Calculated properties

Within r²SCAN, WRe2Al (space group Fm-3m) is found to have a shear modulus G of 135 GPa and a Young's modulus of 354 GPa.
Within r²SCAN, LaPtAsO6 (space group P312) is found to have a shear modulus G of 59 GPa and a Young's modulus of 157 GPa.
Within GGA-PBE, DyRuB4 (space group Cmmm) is found to have a shear modulus G of 183.6 GPa and a Young's modulus of 434 GPa.
sodium alanate (space group P-1) was studied in GGA-PBE, where its shear modulus G equals 2.9 GPa.
Within r²SCAN, AlAu3 (space group Pm-3m) is found to have a shear modulus G of 24 GPa and a Young's modulus of 68 GPa.
Within r²SCAN, GaCr2N (space group P6_3/mmc) is found to have a shear modulus G of 111 GPa and a Young's modulus of 268 GPa.
Within r²SCAN, CoNiO2 (space group R-3m) is found to have a shear modulus G of 83 GPa and a Young's modulus of 220 GPa.
Heusler Ni2LiGe was studied in r²SCAN, where its shear modulus G equals 45 GPa and its Young's modulus equals 122 GPa.
Within GGA-PBE, ReNi4Ir3 (space group P-4m2) is found to have a shear modulus G of 131.4 GPa and a Young's modulus of 342 GPa.
Al2Zn2Ba (space group I4/mmm) was studied in r²SCAN, where its shear modulus G equals 38.6 GPa and its Young's modulus equals 93 GPa.
Be2BaN2 (space group P4/mbm) was studied in r2SCAN+rVV10, where its shear modulus G equals 69 GPa and its Young's modulus equals 171 GPa.
LaRhPb (space group P-62m) was studied in r²SCAN, where its shear modulus G equals 20 GPa and its Young's modulus equals 55 GPa.
Within r²SCAN, CrSi2 (space group Fddd) is found to have a shear modulus G of 156 GPa and a Young's modulus of 377 GPa. Measurements on CrSi2 (P6222) find a shear modulus of 147 GPa and a Young's modulus of 354.6 GPa.
Within r²SCAN, ZrPd2F8 (space group I422) (spin-restricted) is found to have a shear modulus G of 36 GPa and a Young's modulus of 90 GPa.
Within r²SCAN, GdHS (space group P-6m2) is found to have a shear modulus G of 70 GPa and a Young's modulus of 169 GPa.
ideal β-cristobalite beryllium fluoride was studied in r²SCAN, where its shear modulus G equals 31 GPa and its Young's modulus equals 81 GPa.